Calculated properties

| Compound | Space group | System | Functional | Remark | Result |
|---|---|---|---|---|---|
| 4H-carborundum | - | Al-Mg pair (Al_Si–Mg_Si), energetically preferred configuration in each charge state | HSE06 | the spin is unsure; the pair may not be bound; its two charges lie on unlike sites or axes; not checked against measurements | (-1/-2) CTL above the VBM 1.05 eV; pressure coefficient of the energy separation from the VBM up to the (-1/-2) level 2 meV/GPa; rate of change with pressure of EC − ET for the (-1/-2) level 0 meV/GPa |
| rocksalt-structured SrO/BaO superlattice with (111) interfaces | - | alternating 3 and 1 cation layers, stress-free, space group R-3m | PBEsol | not checked against measurements | min. optical phonon freq. at Γ (32 atoms/cell, no NAC) 59 cm⁻¹; Gamma-point frequency of the top optical branch (32-atom cell, nonanalytic term omitted) 434 cm⁻¹ |
| solid Fe(C8H18N3)2(tmeda) (C8H18N3 has SMILES CC(C)(C)N=N[N-]C(C)(C)C) | - | molecular crystal, space group C2/c, 2 formula units per primitive cell | r²SCAN+rVV10//rev-vdW-DF2 | the same calculation in rev-vdW-DF2 missed its lab check on differences between like compounds | electronic sublimation energy (no vibrational corrections) 147.2 kJ/mol; estimated sublimation enthalpy ΔH_sub at 298 K (static ΔE_sub − 2RT) 142.2 kJ/mol |
| reaction of adsorbed Ir(CH2CHCH2)(CO)3 with adsorbed O to give adsorbed Ir(CO)3 and adsorbed CH2CH(CH2)O on Ir(211) pre-covered with 7.7 O atoms per nm² | - | surface cell area 1.82 nm² | rev-vdW-DF2 | this method missed its lab check on clean surfaces' barriers; an adsorbed state may be short-lived; it may split as it lands; an earlier saddle may be higher | activation energy Ea (reference: reactants adsorbed separately) 1.23 eV |
| hydroxylated α-cristobalite SiO2(101) with 4.9 single silanols per nm² | - | reaction Hf-O-H* + ZrCl4 → Hf-O-ZrCl3* + HCl (next cycle's ligand exchange; following O-H* + HfCl4 → O-HfCl3* + HCl and then O-HfCl3* + H2O → O-HfCl2(OH)* + HCl and then O-HfCl2(OH)* + H2O → O-HfCl(OH)2* + HCl and then O-HfCl(OH)2* + H2O → O-Hf(OH)3* + HCl; the grafted Hf is bonded to one O and one OH of the surface), 1.63 nm² surface cell | r²SCAN+rVV10 | not checked against measurements | E_ads before reaction (negative = bound) -1.97 eV |
| beta-trisilicon tetranitride | - | C-Hf pair (C_Si–Hf_Si), charge -1, spin 1/2, about Cs symmetry, nucleus: N with 1 C at 1.38 Å, 1 Si at 1.69 Å and 1 Hf at 2.03 Å, 1.38 Å from the atom with the most spin | r²SCAN on HSE06 geometries | in a test radical the isotropic part was over 25% off the all-electron value | ¹⁴N Fermi contact hyperfine constant -3.63 MHz; ¹⁴N dipolar HFCC A_dip (A∥ = A_iso + 2A_dip) 1.56 MHz |
| germanium (Ge) | - | Cr interstitial (Cr_i), charge state +1, 5 unpaired electrons, free-carrier scattering neglected, defect concentration 1 × 10²⁰ cm⁻³ | PBEsol (partly with r²SCAN force constants) + T-matrix and Boltzmann transport | the same calculation in r2SCAN missed its lab check on dopants that give free carriers; leaves out scattering by the defect's spin or reorientation; the host's gap nearly or wholly closes in this functional; rough, as an atom is too loosely held to be harmonic; sensitive to a small gap between the defect's levels | average phonon-defect scattering rate at 0.5 THz due to force-constant changes only 0.11 ns⁻¹; average phonon-defect scattering rate at 1 THz due to force-constant changes only 3.3 ns⁻¹; average phonon-defect scattering rate at 1.5 THz due to force-constant changes only 150 ns⁻¹; average phonon-defect scattering rate at 2 THz due to force-constant changes only 74 ns⁻¹; average phonon-defect scattering rate at 3 THz due to force-constant changes only 43 ns⁻¹; average phonon-defect scattering rate at 4 THz due to force-constant changes only 35 ns⁻¹ |
| O vacancy close to the GaN(0001)/Al2SiO5 interface | - | 1.5 Å into a-Al2SiO5 from interface 2, N-face GaN(000-1)/a-Al2SiO5, site bonded to 2 Al and 1 Si | HISS | one site in one model; the defect moves or rebonds away from this site; its rebonding leaves an atom further out short of a bond; a lower structure may be missing; the same calculation in HSE06 missed its lab check | trap energy ET − EV for the +2/0 transition, with respect to the GaN valence band 3.79 eV |
| corundum (aluminum(III) oxide) | - | Si-Zn pair (Si_Al–Zn_Al), charge +1, spin 1/2, about C1 symmetry, nucleus: Zn with 6 O at 1.92 to 2.24 Å, part of the defect, 2.07 Å from the atom with the most spin | DD-PBE0 on HSE06 geometries | the isotropic part lacks core polarization | ⁶⁷Zn Fermi contact parameter a -86.9 MHz; axial hyperfine parameter b(⁶⁷Zn) (where A∥ = a + 2b) -19.9 MHz |
| wurtzite GaN | P63mc | Mg on Ga's site next to a vacancy of Ga, net spin 3 μB at charge -1 and 2 μB at charge -2 | HSE06 + one-dimensional multiphonon theory | the spin is unsure; the pair isn't bound at some charges; from an extrapolated curve; other routes probably dominate; such values missed their lab check badly, and real capture can be far faster | electron capture cross section by direct multiphonon emission at 300 K for the defect in charge state -1 2.6e-23 cm²; electron capture cross section by direct multiphonon emission at 150 K for the defect in charge state -1 2.6e-24 cm²; electron capture cross section by direct multiphonon emission at 450 K for the defect in charge state -1 1.7e-22 cm²; Cn (300 K, direct multiphonon capture, defect charge q = -1 before capture) 6.7e-16 cm³/s; thermal activation energy of σn near 300 K, electron capture at q = -1 0.11 eV |
| hydroxylated monoclinic HfO2(001), with 7.6 bridging OH per nm², then modified (OH replaced by F: 5.7 per nm²) | - | recoil ejection of HfF from the surface, kick along the outward normal to the group HfF as a whole with ligands that it shared with its neighbours, which has 4 Hf-O, 1 Hf-F and 1 F-Hf bonds to the surface and whose Hf lies 1.16 Å below the highest atom, 1.06 nm² cell at 0 K | r²SCAN molecular dynamics | not checked against measurements; may be off, as the trajectory didn't conserve energy well; it passes close to another atom; the threshold for a recoil of one of its atoms alone could be quite different | critical recoil energy for the Hf to be ejected as HfF2O 16.0 eV |
| the reaction Mo((CH3)3CN)2Cl2* → Mo((CH3)3CN)2Cl* + Cl* on Mo(110) precovered with 11.4 Si per nm² | - | 1.75 nm² cell | harmonic transition-state theory on optB88-vdW//rev-vdW-DF2 | the same calculation in rev-vdW-DF2 missed its lab check on clean surfaces' barriers; the surface itself rearranges; may be too fast, as any rise to the separated fragments isn't counted | log10 γ at 300 °C, γ = reaction probability per gas-surface collision 0.0 |
| reaction SiH3N(CH3)2* → N(CH3)2* + SiH3* on Si-terminated PtSi(011) (axes b < a < c) precovered with 3.8 N(CH3)2 per nm² | - | surface cell area 1.58 nm² | r²SCAN+rVV10//rev-vdW-DF2 | the same calculation in rev-vdW-DF2 missed its lab check on clean surfaces' barriers; any barrier to entering the layer is left out | transition-state energy relative to the gas-phase reactant -0.26 eV |
| Ru | P63/mmc | cleavage through a sheet of Os on Ru sites in the (0001) plane, 3.95 Os per nm² or 1 per 4 primitive cells of the plane, neutral cell, cut between atomic planes 2.13 Å apart | r²SCAN+rVV10 on r²SCAN geometries | the same calculation in r2SCAN missed its lab check | segregation energy per Os atom from the bulk to the relaxed fracture surface (negative for an embrittler) 0.16 eV; relative change in relaxed W_sep vs. the pure crystal 1.6 % |
| amorphous InGaO_x (In/Ga = 1/2) | - | Ga atom (bonded to 4 O; to 5 O without the defect; 3.25 Å from the defect) at an O vacancy (charge 0; the missing O was bonded to 1 In and 3 Ga; nearest metals Ga at 1.6 Å, Ga at 1.7 Å, Ga at 2.3 Å, In at 2.7 Å and Ga at 3.2 Å) | HSE06 on r²SCAN geometries | such values missed their lab check; a learned potential made the glass | gallium-71 quadrupolar coupling C_Q -15.6 MHz |
| amorphous InGaZnO4 | - | O atom (bonded to 1 Ga and 2 Zn; 2.63 Å from the defect) at an O vacancy with one H 2.1 Å away (charge -1; as H on metal; the missing O was bonded to 1 Ga and 2 Zn; the metals nearest to the vacant site are Zn at 1.4 Å, Ga at 1.6 Å, Zn at 2.8 Å, Zn at 3.4 Å and Zn at 3.6 Å) | LAK on r²SCAN geometries | such values missed their lab check; a learned potential made the glass; metals trap two of the electrons, and in HSE06 such forms are almost never as stable as charge +1 | NQCC C_Q for ¹⁷O 5.29 MHz |
| amorphous In-Ga-Zn-O (In:Ga:Zn = 2:1:3) | - | O atom (neighbours Ga at 1.89 Å (which has 4 O), Zn at 1.95 Å (5 O), Zn at 1.96 Å (4 O), In at 2.18 Å (6 O)), quenched, defect-free, sample ID 4, 1 eV broadening applied, energy calibrant: measured ZnO peak | LAK with a full core hole on r²SCAN geometries | not checked against measurements; a learned potential made the glass | cross section at the 1st of 2 maxima in the O K-edge NEXAFS spectrum 1.10 Mb; O K-edge XAS peak cross-section (peak 2 of 2) 0.91 Mb |
| ZrS2 | P-3m1 | cleavage on the (10-10) plane, 1T polytype, cut between atomic planes 1.06 Å apart, with S outermost on both sides | r²SCAN+rVV10 | on a k-mesh that may miss the band edges | calculated Eg with the two halves rigidly pulled apart by 0.15 Å 1.14 eV; calculated Eg with the two halves rigidly pulled apart by 0.3 Å 1.11 eV; calculated Eg with the two halves rigidly pulled apart by 0.45 Å 1.10 eV; calculated Eg with the two halves rigidly pulled apart by 0.53 Å 1.10 eV; calculated Eg with the two halves rigidly pulled apart by 0.6 Å 1.11 eV; calculated Eg with the two halves rigidly pulled apart by 0.8 Å 1.14 eV |
| regular Si atom (as a self-trapping site) near the interface of SiO2 on Si3N4 | - | within a-Si3N4, 5.4 Å beyond interface 1, first shell of 4 N | TASK | one site in one model; shallow levels aren't counted; the carrier is trapped on other atoms nearby | energetically favored charge state with the Fermi level at the top of the valence band of amorphous Si3N4 0.00 e; q at EF = E_CBM of amorphous Si3N4 -2 e |
| gaseous HfF3(NH3) | - | name: amminetrifluorohafnium | binary-encounter-Bethe (BEB) theory on G0W0 levels//ωB97X-D3(BJ) | not checked against measurements | electron-impact ionisation rate coefficient for Maxwellian electrons at kT = 2 eV 6.4e-16 m³/s; electron-impact ionisation rate coefficient for Maxwellian electrons at kT = 3 eV 3.1e-15 m³/s; electron-impact ionisation rate coefficient for Maxwellian electrons at kT = 5 eV 1.5e-14 m³/s; electron-impact ionisation rate coefficient for Maxwellian electrons at kT = 10 eV 7e-14 m³/s |
| reaction Rh(hfac)(CO)2* + O* → Rh(CO)2* + CF3C(O)2CHC(CF3)O* on Rh(100) | - | hfac: hexafluoroacetylacetonate | optB88-vdW//rev-vdW-DF2 | this method puts whole depositions too far uphill | ΔEr (each adsorbed species calculated separately) 0.77 eV |
| zirconium (Zr) | P63/mmc | F trapped at a vacancy, F neighboring 5 Zr, incl. vacancy formation, μ_F from HF with H2 as product | r2SCAN | not checked against measurements | dissolution energy neglecting zero-point vibrations 0.32 eV; solution energy E_sol including zero-point energy 0.26 eV |
| cuprite red copper oxide | - | Zn-vacancy pair (Zn_Cu–V_Cu), energetically preferred configuration in each charge state | HSE06 | not checked against measurements | algebraically smallest eigenvalue of Pij, the elastic dipole tensor, in the 0 charge state (positive if the crystal expands) -16.1 eV; intermediate eigenvalue of the elastic dipole tensor in charge state 0 (positive for lattice expansion) -11.5 eV; P1 in the 0 charge state (elastic dipole principal values ordered P1 ≥ P2 ≥ P3, positive for dilatation of the crystal) -10.6 eV |
| carbon (C) | Fd-3m | As-C pair (As_C–C_i), charge +2, C1 but nearly Cs symmetry, local vibrational mode: the 3rd highest of 3 found about its light atoms, mostly of atoms other than the defect's C | r2SCAN | - | modal kinetic energy fraction (one C at 1.30 Å from the defect C) 0.45; fraction of the mode's kinetic energy on a nearby C atom (larger contribution of 2 such atoms) 0.31; fractional contribution of a nearby carbon atom to the kinetic energy of the mode (lesser of 2 such contributions) 0.17 |